With DFT (LDA), we obtain for orthorhombic SrAg2GaIn (space group No. 44) a DOS within ~0.2 eV of EF of 0.508 states/eV per atom.
Calculations on tetragonal Sc2ZrGaC (space group No. 123) (in the Sc2TiGaC lattice) with hybrid DFT (HSE06) yield a DOS within ~0.2 eV of EF of 0.283 states/eV per atom.
With r2SCAN+SOC, we obtain for tetragonal Ca4La4IrRu (space group No. 139) a DOS within ~0.2 eV of EF of 0.816 states/eV per atom.
With MS-PBEl, we obtain for tetragonal Zr4NiCu (space group No. 97) a DOS within ~0.2 eV of EF of 1.058 states/eV per atom.
Calculations on cubic IrPdCuGa (space group No. 216) with DFT (r2SCAN) yield a DOS within ~0.2 eV of EF of 0.340 states/eV per atom, an average Fermi velocity of 5.830 10⁵ m/s, a polarization-averaged intraband plasma energy of 5.384 eV and a ρ × λ (directional average) of 13.39 10⁻¹⁶ Ω m².
Calculations on rhombohedral AgInSe2 (space group No. 166) (-0.75% (11-20) biaxial strain) with r2SCAN+D4 yield a DOS within ~0.2 eV of EF of 0.215 states/eV per atom, an average Fermi velocity of 3.592 10⁵ m/s, a strain energy of 0.878 meV/atom and an average of the two in-plane principal stresses (tension taken as positive) of -0.853 GPa.
With SCAN+rVV10, we obtain for ZrV2S4Se2 (space group P-3m1) (-0.75% biaxial strain in the (0001) plane) a DOS within ~0.2 eV of EF of 0.301 states/eV per atom, a degree of spin polarisation around EF of 85.55 %, a maximum local spin moment of 1.336 μB and an average of the two in-plane principal stresses (tension taken as positive) of -1.222 GPa.
Calculations on La2TiTe (space group R-3m) (on the lattice of La2IrTe) with DFT (r2SCAN) yield a DOS within ~0.2 eV of EF of 0.805 states/eV per atom, an average Fermi velocity of 2.567 10⁵ m/s, a degree of spin polarisation around EF of 4.83 % and a maximum local spin moment of 1.515 μB.
Calculations on orthorhombic CaPtPb2O6 (space group No. 65) (under uniaxial strain of +3% in the [100] direction) with DFT-PBEsol (remark: doubtful: the average over energy may be far from the value at the Fermi level itself, and can even change the other way) yield a DOS within ~0.2 eV of EF of 0.298 states/eV per atom.
With SG4, we obtain for α′-Ag3In a DOS within ~0.2 eV of EF of 0.293 states/eV per atom, an average Fermi velocity of 12.26 10⁵ m/s, a polarization-averaged intraband plasma energy of 8.431 eV and a ρ × λ (directional average) of 9.075 10⁻¹⁶ Ω m².
With DFT-PBEsol, we obtain for CaAl3Zn (space group I4mm) a DOS within ~0.2 eV of EF of 0.206 states/eV per atom, a modulus of rigidity (Hill average) of 50.11 GPa, an aggregate Young's modulus Y (VRH) of 119.9 GPa, an elastic tensor component C11 of 116.8 GPa, an elastic tensor component C12 of 41.96 GPa and an elastic tensor component C13 of 31.05 GPa.
With r2SCAN+SOC, we obtain for hexagonal ScTiB4 (space group No. 191) a DOS within ~0.2 eV of EF of 0.245 states/eV per atom.